r2SCAN+rVV10//rev-vdW-DF2 predicts that adsorbed Zr(CH3)F3 on the Al-terminated ZrAl3(110) slab in the D0₂₃ structure (remark: the same calculation in rev-vdW-DF2 missed its lab check) has an energy of formation from Zr(s), CH4(g), HF(g) and H2(g) of -6.82 eV.
HSE06 hybrid DFT predicts that the Ta-Sn pair (Ta_Hf–Sn_Hf) in monoclinic hafnium(IV) oxide in P2_1/c, no. 14 (total magnetic moment 0 μB for q = +1 and 1 μB for q = 0, metastable configuration at q = 0) (remark: one charge is never the lowest (negative U); the host also self-traps holes; such values missed their lab check) has a luminescence band width at 0 K for capture of a hole by the defect with charge 0 of 0.52 eV.
HSE06 on r2SCAN geometries predicts that diamond-cubic Ge (Fd-3m) with 3.12% of its atoms replaced by Mg (1.4×10²¹ cm⁻³) (neutral dopants in a periodic supercell, undoped r2SCAN lattice parameters, without SOC, CBM taken at L) (remark: not checked against measurements) has an EV(doped) − EV(undoped) with the host cores aligned of 0.368 eV, a spectral weight retained by the valence band edge of 82 %, an atom-projected weight of Mg at the valence band edge EV of 2.0 %, a doping-induced conduction band edge shift (aligned at the host cores) of 0.127 eV, a spectral weight retained by the conduction band edge of 84 % and a Mg contribution to the conduction band minimum of 0.3 %.
r2SCAN meta-GGA gives an In atom (bonded to 5 O; to 6 O without the defect; 2.79 Å from the defect) at an O vacancy holding one H (charge +1; as H on metal; the missing O was bonded to 3 In and 1 Zn; nearest metals Zn at 1.8 Å, In at 2.2 Å, In at 2.3 Å, In at 2.8 Å and In at 2.9 Å) in amorphous In-Zn mixed oxide with a molar In-to-Zn ratio of 1:1 (remark: not checked against measurements; a learned potential made the glass; without the cell's charged background, about 0.2 eV higher per unit of positive charge; with the core hole its sign may differ) an initial-state In 1s core-level binding energy shift relative to the In average in the defect-free film of 0.24 eV and a change in the atom's initial-state In 1s binding energy on introducing the defect of 0.11 eV.
rev-vdW-DF2//r2SCAN+rVV10 gives the reaction Cu* + 2 Cl* + H(Me2amd)(g) → Cu vacancy + CuCl(Me2amd)(g) + HCl(g) (Me2amd = N,N'-dimethylacetamidinate) at a top Cu atom (originally bonded to 4 Cl) on CuCl2(001) surface (simulation cell with a 1.67 nm² cross-section parallel to the surface) (remark: r2SCAN+rVV10 missed its lab check on which materials etch; a lower magnetic state may exist; its electronic state is in doubt) a net reaction energy per atom removed of 2.81 eV.
r2SCAN+rVV10 predicts that a C atom (in C6H5CoO; bonded to H, 2 C and Co; one of 5 alike) of the adsorbed product of the step CoCp(CO)2 → Co(C5H5)(CO)* + CO* on clean Pd(111) (areal coverage of 0.95 per square nanometer) (remark: may be in another magnetic state; the product may have lower forms) has a C–H bond length of 1.08 Å, a smallest bond length d(C–C) of 1.42 Å, a longest C–C bond of 1.43 Å, a C–Co bond length of 2.12 Å and a vertical distance above the highest heavy atom of the adsorbate-free surface of 2.9 Å.
RPBE gives substitutional Ti at the Σ5(310)[001] symmetric tilt grain boundary in fcc Cu (GB area per Ti atom 0.20 nm², pulled perpendicular to the GB at 0 K with Poisson contraction suppressed, GBs spaced 12 Å apart in a 40-site bicrystal of minimum transverse size 3.6 Å) (remark: not checked against measurements; usually a few % past an instability) a theoretical tensile strength (peak normal stress) of 16.7 GPa.
r2SCAN+rVV10 with HSE06 band edges gives Ir replacing Pb (Ir_Pb) in galena (lead monosulfide) (under the most favourable growth conditions for the dopant, Δμ_Ir = 0 eV and Δμ_Pb = -0.47 eV relative to the elemental phases) (remark: not checked against measurements) a defect formation energy at the valence band maximum (q = +1) of 1.53 eV, a defect formation energy at the valence band maximum (q = -1) of 3.55 eV, a defect formation energy at the valence band maximum (q = -2) of 4.14 eV, a defect formation energy at the valence band maximum (q = -3) of 4.74 eV and a formation energy with the Fermi level at midgap of 1.93 eV.
r2SCAN meta-GGA gives a Ga atom (bonded to 4 O; 3.21 Å from the defect) at an O vacancy holding two H (charge +2; as one H on metal and a hydroxyl; the missing O was bonded to 1 Ga and 2 Zn; nearest metals Ga at 1.9 Å, Zn at 2.0 Å, Zn at 2.5 Å, Ga at 3.3 Å and Zn at 3.4 Å) in amorphous In-Ga-Zn-O (In:Ga:Zn = 1:1:2) (remark: such values missed their lab check; a learned potential made the glass) a quadrupole interaction constant C_Q of the ⁷¹Ga nucleus of -5.2 MHz and a quadrupolar asymmetry parameter ηQ of 0.57.
PBE0-D3(BJ)//ωB97X-D3(BJ) predicts that the gas-phase formation of SnH3Cl and AlH2Cl from SnH2Cl2 and AlH3 via ligand exchange (remark: not checked against measurements) has a heat of reaction ΔH at 298 K of -79.2 kJ/mol.
r2SCAN+rVV10 on rev-vdW-DF2 geometries predicts that an ordered monolayer of the carboxylic acid C13H26O2 (R-COOH → RCOO* + H*, R = dodecyl, H* on a surface anion) on uncoated RuO2(110) substrate (surface density 5.1 molecules per nm², 2 in each cell) (remark: not checked against measurements; r2SCAN+rVV10's magnetism here may be an artefact; not every molecule is bonded to the surface; protons moved, so the layer isn't quite the equation's product; without spin, though the layer may be magnetic) has a reaction energy per molecule relative to the uncoated surface and gas-phase molecules (negative = favorable) of -2.84 eV.
ωB97M-V//ωB97X-D3(BJ) gives the silylation channel of the gas-phase BBr3 + SiHCl3 reaction leading to BBr2SiCl3 + HBr (remark: not checked against measurements) a heat of reaction ΔH at 298 K of 74.3 kJ/mol, a Gibbs free energy of reaction at 100 °C and 1 bar of 77.7 kJ/mol, a Gibbs free energy of reaction at 200 °C and 1 bar of 79.5 kJ/mol, a Gibbs free energy of reaction at 300 °C and 1 bar of 81.3 kJ/mol and a Gibbs free energy of reaction at 400 °C and 1 bar of 83.2 kJ/mol.
r2SCAN+rVV10 gives MeCpPtMe3/Rh(111) (clean surface) (adsorbed without dissociation, 1.01/nm²) (remark: this method missed its lab check; partly dissociated, with a bond stretched by over 18%) an adsorption energy, defined as E(adsorbate/surface) − E(surface) − E(free adsorbate) of -2.95 eV.
r2SCAN meta-GGA predicts that the H-Ti pair (H_i–Ti_Hf) in zircon-type hafnium(IV) silicate (lowest-energy configuration for each charge state) (remark: not checked against measurements) has a charge-state +1 relaxation volume, Fermi level pinned to the valence band edge of -3.8 Å^3, a ΔV_rel (q = +1, EF = EC) of 0.2 Å^3, a sensitivity of the defect formation energy to biaxial tensile strain in the (001) plane, charge state +1, electron chemical potential at the VBM of 81 meV/%, a dE_f/dε for uniaxial stress ∥ [100] (ε > 0 in tension, q = +1, EF = E_VBM, min. over orientations) of -3 meV/% and a formation energy change per unit tensile strain under [100] uniaxial stress, highest value over orientations, q = +1, EF at the valence band maximum of 80 meV/%.
r2SCAN meta-GGA predicts that C replacing Mg (C_Mg) in ordered Mg0.25Zn0.75Se in P-43m, no. 215 (alloy with ordered site occupancies) has a QTAIM charge of the C atom with the defect in the +2 charge state of -0.41 e, a QTAIM charge of the C atom with the defect in the +1 charge state of -0.46 e, a QTAIM charge of the C atom with the defect in the 0 charge state of -0.86 e and a QTAIM charge of the C atom with the defect in the -1 charge state of -0.83 e.
HISS predicts that the O-Si pair (O_i–Si_C) in 4H-carborundum (at the k site of C, total magnetic moment 1 μ_B for q = +3 and 0 μ_B for q = +2) (remark: one charge is never the lowest (negative U); such values missed their lab check) has a Franck–Condon energy EFC in final charge state +3, from the ground-state geometry of initial charge state +2 of 0.55 eV, a SHR in charge state +3, from the geometry of charge state +2 of 11, an effective phonon energy at charge +3, +3/+2 configuration coordinate of 46 meV, a Franck–Condon energy EFC in final charge state +2, from the ground-state geometry of initial charge state +3 of 0.60 eV, a SHR in charge state +2, from the geometry of charge state +3 of 12 and an effective phonon energy at charge +2, +3/+2 configuration coordinate of 47 meV.
HSE06 hybrid DFT gives the vacancy-O pair (v_W–O_Se) in 2H-tungsten(IV) selenide (2H polytype, at the measured lattice, charge -3, Cs symmetry, local vibrational mode: the highest of 4) a vibrational frequency in the harmonic approximation of 619 1/cm.
r2SCAN + one-dimensional multiphonon theory with HSE06 coupling gives the S-B pair (S_Ge–B_Ge) in germanium-I (overall spin moment 0 μB when the defect charge is +1, 1 μB when it is 0) (remark: such values missed their lab check badly, and real capture can be far faster) a hole capture cross section by direct multiphonon emission at 300 K for the defect in charge state 0 of 3.1e-15 cm².
r2SCAN on HSE06 geometries predicts that F on O's site next to Hf on Al's site in theta-Al2O3 in C2/m (charge -1, spin 1/2, on the O site with 3 Al at a mean 1.83 Å and the Al site with 6 O at a mean 1.93 Å, about C1 symmetry, nucleus: Hf with 5 O at 2.07 to 2.38 Å and 1 F at 2.20 Å, part of the defect and with the most spin) (remark: hardly checked against measurements for such a metal; the orbital term is left out, and may be large; the isotropic part lacks core polarization) has an isotropic hyperfine coupling constant of ¹⁷⁷Hf of 48.9 MHz and a dipolar ¹⁷⁷Hf hyperfine coupling constant T (A∥ = a_iso + 2T) of -13.3 MHz.
r2SCAN with half a core hole gives an O atom (of a hydroxyl; neighbours Zn at 2.04 Å (which has 4 O), Zn at 2.05 Å (4 O), In at 2.21 Å (6 O); H at 1.005 Å; 1.01 Å from the defect) at interstitial H (charge +1; as a hydroxyl; nearest metals Zn at 2.3 Å, Zn at 2.4 Å, In at 2.7 Å, Zn at 2.9 Å and Zn at 3.2 Å) in amorphous In-Zn mixed oxide with a molar In-to-Zn ratio of 1:3 (convolved with a 1 eV broadening function, energies calibrated on the observed peak of ZnO) (remark: not checked against measurements; a learned potential made the glass; includes a lasting rearrangement of the glass) a X-ray absorption cross-section σ at O K-edge peak 1 of 3 of 1.04 Mb, a peak absorption cross section at the oxygen K edge (2nd peak out of 3) of 1.47 Mb and a maximum cross-section of the 3rd of 3 peaks in the O K-edge absorption spectrum of 0.54 Mb.
harmonic transition-state theory on optB88-vdW//rev-vdW-DF2 predicts that the reaction Ru(CH2CHCHCH2)(PhEt)* + O* → Ru(CH2CHCHCH)(PhEt)* + OH* on Ru(10-15) (PhEt: ethylbenzene) (remark: the same calculation in rev-vdW-DF2 missed its lab check on barriers; an adsorbate's ring lies on the surface, and has nearly left its metal; a lower path, on which other bonds change too, may exist; a much lower path may exist; further bonds break past the saddle) has a log10 of the reverse reaction rate per site in s⁻¹ at unit coverages and 300 °C of -14.4.
PBE0-D3(BJ)/SMD//B3LYP-D4 predicts that rupture of the B-N bond of the B(NH2)(OH)-NHB(NH2)2 cluster model of BN by water, aqueous (extra explicit H2O: 3, medium: pure water, path: associative, not the lowest found) (remark: this method missed its lab check) has a Δ‡G at 25 °C (greatest increase from the reactants or any preceding local minimum) of 83.4 kJ/mol.
transition-state theory on rev-vdW-DF2//r2SCAN+rVV10 gives the reaction O-Ti(OtBu)3* + H2O → O-Ti(OH)(OtBu)2* + tBuOH (co-reactant's ligand exchange; following O-H* + Ti(OtBu)4 → O-Ti(OtBu)3* + tBuOH; the grafted Ti is bonded to one O of the surface) on α-cristobalite SiO2(101) with a single-silanol surface concentration of 4.9 × 10¹⁴ cm⁻² (calculated in a cell of 1.63 square nanometers) (remark: r2SCAN+rVV10 missed its lab check on barriers; a higher saddle may lie on the way; the products lie above the transition state) a lg(k/s⁻¹) for passage over the barrier from the adsorbed state at 300 °C of 7.5 and a lg(k/s⁻¹) for passage over the barrier from the adsorbed state at 400 °C of 8.2.
r2SCAN ΔSCF on r2SCAN+rVV10 geometries gives a surface O atom (bonded to 2 Zn, and to Si of the adsorbate; 0.1 Å below the adsorbate-free surface's top heavy atom) beside the adsorbed product of the step SiCl3* → SiCl2* + Cl* (earlier: Si2Cl6 dissociates at its bond to SiCl3; SiCl3 = trichlorosilyl) on bare wurtzite ZnO(10-10) surface (areal coverage of 0.75 per square nanometer) (remark: its lab check passed, but had no case like this; the product may have lower forms) an O 1s binding energy (referenced to the vacuum level of the adsorbate-free surface, calibrated to one measured line) of 536.79 eV, an O 1s relative binding energy (substrate line set to zero) of 1.32 eV, an initial-state O 1s chemical shift referenced to the substrate signal of 0.70 eV and a final-state (screening) contribution to the O 1s binding energy shift from the substrate line of 0.62 eV.
HSE06 hybrid DFT predicts that a near-interfacial V_O center in the SiO2 (amorphous)/β-Ga2O3(010) stack (a-SiO2 side, 0.4 Å from interface 1, local coordination 2 Ga + 1 Si) (remark: one site in one model) has a total spin moment in charge state +1 of 1 μ_B, a minimum gallium–gallium separation across the vacancy in the +1 charge state of 3.00 Å and a maximum on-site spin moment from Hirshfeld partitioning, on Ga, charge state +1 of 0.57 μ_B.
HSE06 hybrid DFT gives the Mg-C pair (Mg_Si–C_Si) in beta-trisilicon tetranitride (lowest-energy configuration for each charge state) (remark: not checked against measurements) a min eig(Pij), elastic dipole tensor, q = -2, EF − E_VBM = 0 (positive for expansion) of 0.8 eV, a median eigenvalue of Pij for q = -2 and EF = Ev (positive = lattice expansion) of 4.2 eV and a maximum eigenvalue of the elastic dipole tensor Pij for q = -2 and EF = E_VBM (positive = expansive) of 19.8 eV.
HISS gives Co replacing Si (Co_Si) in sinoite (disilicon dinitride oxide) (overall spin moment 4 μB when the defect charge is -1, 3 μB when it is -2) (remark: such values missed their lab check) a Franck–Condon energy EFC in final charge state -1, from the ground-state geometry of initial charge state -2 of 0.84 eV, a SHR in charge state -1, from the geometry of charge state -2 of 13, an effective phonon energy at charge -1, -1/-2 configuration coordinate of 56 meV, a Franck–Condon energy EFC in final charge state -2, from the ground-state geometry of initial charge state -1 of 0.81 eV, a SHR in charge state -2, from the geometry of charge state -1 of 13 and an effective phonon energy at charge -2, -1/-2 configuration coordinate of 53 meV.
LAK on r2SCAN geometries gives an O atom (bonded to 1 In and 2 Ga at 1.85 to 2.09 Å) in amorphous In-Ga-Zn-O (In:Ga:Zn = 1:4:1) (pristine, quenched model 3) (remark: such values missed their lab check; a learned potential made the glass) an electric quadrupole coupling constant C_Q of the O-17 nucleus of 5.17 MHz.
r2SCAN on HSE06 geometries predicts that Au replacing Zr (Au_Zr) in m-zirconium(IV) oxide (charge +2, spin 1/2, about C1 symmetry, nucleus: O with 3 Zr at 2.17 to 2.24 Å, with the most spin) (remark: in a test radical the isotropic part was over 25% off the all-electron value) has a ¹⁷O Fermi contact term of -88.6 MHz and an axial component of the ¹⁷O hyperfine tensor, (A∥ − A_iso)/2 of -110 MHz.
r2SCAN with half a core hole predicts that an O atom (of a hydroxyl; neighbours Zn at 1.98 Å (which has 5 O), Ga at 2.11 Å (5 O), Ga at 2.18 Å (5 O); H at 0.969 Å; 0.97 Å from the defect) at interstitial H (charge +1; as a hydroxyl; nearest metals Ga at 2.4 Å, Zn at 2.4 Å, Ga at 2.6 Å, Ga at 3.1 Å and Ga at 3.2 Å) in amorphous Ga-Zn mixed oxide with a molar Ga-to-Zn ratio of 5:1 (remark: such values missed their lab check; a learned potential made the glass) has a chemical shift of the O K absorption edge onset vs. the same atom with the defect absent of 1.92 eV and an O K-edge absorption centroid shift relative to the same atom without the defect of 0.79 eV.
a mean-field microkinetic model on RPBE//rev-vdW-DF2 (worse than guessing on published processes) predicts that an AB-type thermal ALD process for Ni2Al3 (A = Ni(acac)2, B = AlH(CH3)2) on Ni2Al3(10-11) with Al termination (doses: 10 Pa for 2 s then 100 Pa for 10 s, with 5 s purges, acac: acetylacetonate) (remark: this model missed its lab check; the precursor already loosens a ligand as it lands; the model has no sink for the precursor's carbon, so any that stays limits growth; the cycles deposit an excess of the co-reactant's metal, with solid Al2O3 favoured; the co-reactant alone keeps depositing its own metal; not yet steady) has a net Al loading per cycle at T = 200 °C of 16000 atoms/nm² and a net Ni loading per cycle at T = 200 °C of 0.00 atoms/nm².
rev-vdW-DF2 gives the reaction Cu(P(CH3)3)(acac)* → Cu(P(CH3)3)* + acac* on Al-terminated θ-CuAl2(001) precovered with 16.4 H per nm² (1.83 nm² cell, acac: acetylacetonate) (remark: this method missed its lab check on clean surfaces' barriers; the surface itself rearranges; the layer rearranges into a higher form than its reference, and a lower one may exist; may include a further rebuilding of the surface; further bonds break past the saddle) an ETS relative to the gas-phase reactant of -1.92 eV.